Calculated properties

Within r2SCAN+rVV10, Li$_{2}$TeO$_{3}$ in C2/c is found to have a shear modulus G of 22.5 GPa, an elastic modulus (E) of 53.0 GPa, a transverse contraction ratio of 0.18, a crystal density of 3.99 g/cm^3, a bulk modulus under hydrostatic loading of 22.1 GPa and a universal anisotropic index of 1.8.
V5CrFe2 in I4/mmm was studied in DFT (r2SCAN), where its position of the reflectivity dip equals 650 nm and its R$_{min}$ at the reflectivity dip equals 55 %.
Within r2SCAN+U, clinopyroxene NaFeGe$_{2}$O$_{6}$ is found to have an O 2p electron count per atom (filled states) of 5.1 and a barycentre of the filled part of the O 2p band referenced to the valence band edge E$_{v}$ of -2.43 eV.
SrHf(PO$_{4}$)$_{2}$ in P$\bar{3}$ was studied in DFT (r2SCAN), where its ΔE(VB1–VB2) equals 0.00 eV.
Within DFT (r2SCAN), ZrTa$_{2}$Ru in Immm is found to have a shear modulus G of 89.0 GPa, an elastic modulus (E) of 232 GPa, a transverse contraction ratio of 0.30, a crystal density of 13 g/cm^3, a bulk modulus under hydrostatic loading of 195 GPa and a universal anisotropic index of 0.11.
Within r2SCAN+rVV10, Rb$_{2}$U$_{3}$Po$_{6}$ in C2/m is found to have a nearest-neighbour U–Po distance of 3.20 Å and a nearest-neighbour Rb–Po distance of 3.68 Å.
Ca$_{2}$LaAl in P4mm was studied in DFT (r2SCAN), where its interband contribution to ε$_{2}$ at 3 eV equals 5.1 and its interband contribution to ε$_{2}$ at 5 eV equals 3.5.
MgAu4Al in C2/m was studied in DFT (r2SCAN), where its free-carrier plasma frequency equals 7.14 eV, its root-mean-square Fermi velocity equals 11.2 ×10⁵ m/s, its bulk resistivity × electron mean free path equals 11.1 ×10⁻¹⁶ Ω m², its lowest Drude plasma frequency equals 6.72 eV, its maximum plasma frequency equals 7.46 eV and its ρ$_{0λ}$ along the best axis equals 10.2 ×10⁻¹⁶ Ω m².
Rb2CrI4 in I4/mmm was studied in r2SCAN+U+rVV10, where its magnitude of the Cr spin magnetic moment with spin-orbit coupling equals 3.83 μ_B and its total spin magnetic moment with spin-orbit coupling equals 4.01 μB per formula unit.
Within r2SCAN+U, SrFeIrO$_{6}$ in P312 is found to have a Fe 3d electron count per atom (filled states) of 5.6, a barycentre of the filled part of the Fe 3d band referenced to the valence band edge E$_{v}$ of -5.83 eV, an Ir 5d electron count per atom (filled states) of 6.0, a barycentre of the filled part of the Ir 5d band referenced to the valence band edge E$_{v}$ of -5.00 eV, an O 2p electron count per atom (filled states) of 4.9 and a barycentre of the filled part of the O 2p band referenced to the valence band edge E$_{v}$ of -3.06 eV.
C$_{16}$H$_{13}$Cl$_{2}$P in P$\bar{1}$ was studied in r2SCAN+rVV10, where its electron density-of-states effective mass equals 3.3 m₀, its CB effective density of states at room temperature equals 1.5e+20 cm^-3, its energy separation between the two lowest conduction bands equals 0.42 eV, its hole effective mass m$_{p}$* equals 4.5 m₀, its hole density-of-states effective mass equals 4.4 m₀ and its valence-band effective DOS at room temperature equals 2.3e+20 cm^-3.
C14H8ClCuN4 in P2/c was studied in r2SCAN+rVV10, where its electron effective mass m* parallel to the reciprocal axis a* equals 2.4 m₀, its electron effective mass m$_{e}$* along the c direction equals 9.9 m₀ and its electron effective mass m$_{e}$* along the b direction equals 18 m₀.